| formula | case | theory | ejection angle from the surface normal as the Mo clears the surface [°] | in-plane E_k of the Mo recoil as it escapes the surface [eV] | kinetic energy in the slab upon escape of the molybdenum atom [eV] | largest displacement of any substrate atom when the molybdenum atom breaks free of the surface [angstrom] |
|---|---|---|---|---|---|---|
| initially bare Mo(110), then modified (added N: 3.6 per nm²) | recoil ejection of MoN from the surface, kick along the outward normal to the group MoN as a whole with ligands that it shared with its neighbours, which has 10 Mo-Mo and 2 N-Mo bonds to the surface and whose Mo lies 1.08 Å below the highest atom, 0.84 nm² cell at 0 K, one trajectory after a recoil of 10.93 eV | r2SCAN molecular dynamics | 62 | 0.54 | 1.67 | 2.77 |